[DFT-HSE06] ZnMgAsCl, 2D sheet, -0.5% biaxial strain in its plane (remark: doubtful): E_vac − E_CBM = 3.6 eV
[DFT (LDA)] TiSeTe, 2D sheet: E_vac − E_CBM = 5.5 eV
[HSE06@PBE] InS, sheet: E_vac − E_CBM = 4.4 eV
[DFT-PBE] BiSbTe3, 2D sheet: E_vac − E_CBM = 4.3 eV